{"formula": "unsupported (010) nanosheet comprising 6 cationic layers of orthorhombic Pca21-HfO2", "case": "polar axis c, with 1 NH3 taken up on each face per 26 Å² cell", "xc": "r²SCAN+rVV10", "remark": "not checked against measurements", "percent change in the distance between cation planes 1 and 2 with respect to the bulk (counting inward from each surface and averaging the two) [%]": -2.9, "percent change in the distance between cation planes 2 and 3 with respect to the bulk (counting inward from each surface and averaging the two) [%]": 0.2, "percent change in the distance between cation planes 3 and 4 with respect to the bulk (counting inward from each surface and averaging the two) [%]": -0.6}
{"formula": "free-standing (111) slab of cubic (Fm-3m) ZrO2 with 5 cation layers", "case": "with 2 × (O replaced by NH) on each face per 45 Å² cell", "xc": "r²SCAN+rVV10", "remark": "not checked against measurements; the film left that phase as it relaxed, and what it became depends on the search", "percent change in the distance between cation planes 1 and 2 with respect to the bulk (counting inward from each surface and averaging the two) [%]": 0.3, "percent change in the distance between cation planes 2 and 3 with respect to the bulk (counting inward from each surface and averaging the two) [%]": 1.7}
{"formula": "wurtzite ZnO (0001) slab model (space group P63mc, 6 cation layers, no substrate)", "case": "2×2 cell, with 3 × (Cl⁻ added on the positive face and H⁺ added on the negative face) per 36 Å² cell", "xc": "r²SCAN+rVV10", "remark": "not checked against measurements", "percent change in the distance between cation planes 1 and 2 with respect to the bulk (counting from the positively polarized surface) [%]": 3.7, "percent change in the distance between cation planes 2 and 3 with respect to the bulk (counting from the positively polarized surface) [%]": 1.7, "percent change in the distance between cation planes 3 and 4 with respect to the bulk (counting from the positively polarized surface) [%]": 1.6, "percent change in the distance between cation planes 4 and 5 with respect to the bulk (counting from the positively polarized surface) [%]": 1.6, "percent change in the distance between cation planes 5 and 6 with respect to the bulk (counting from the positively polarized surface) [%]": 1.9}